Simulation summary

With PBEsol, we obtain for magnesium impurity at the Σ5 (310)[001] symmetric tilt boundary in fcc iridium (1.07 solute atoms per nm²) (remark: the same calculation in r2SCAN missed its lab check) a segregation energy from its most stable site in bulk Ir (negative if bound) (most stable site) of -0.71 eV.